Calculated properties

According to PBEsol, Pt3PdTe4 in C2/m has a formation energy of -0.3 eV per atom.